Computed values

* (100) spinel trinickel tetraselenide surface, slab: large: r2SCAN r²SCAN adsorption energy of O 1.87 eV, E<sub>ads</sub> of OOH (r2SCAN) 4.19 eV, atomic oxygen adsorption energy minus OOH adsorption energy from the r²SCAN meta-GGA -2.32 eV